Computed values

- amorphous InGaZnO4 of low density (5.24 g/cm³), Ga atom (neighbours O at 1.81, 1.82, 1.88 and 1.90 Å; nearest metal Zn at 3.01 Å; 2.41 Å from the defect) at interstitial H (charge +1; as a hydroxyl; nearest metals Ga at 2.4 Å, Zn at 2.7 Å, Zn at 2.9 Å, Zn at 2.9 Å and Ga at 3.1 Å): LAK on r2SCAN geometries (remark: such values missed their lab check; a learned potential made the glass) ⁷¹Ga QCC (C_Q) -10.9 MHz, electric-field-gradient (EFG) asymmetry η 0.45